First-principles data

hafnium tin fluoride (HfSn2F8) [No. 12] / r²SCAN+rVV10 / electron mass (at 22° from c): 0.48 m_e / electron mass (at 4° from [101]): 2.8 m_e / electron mass (along b): 7.1 m_e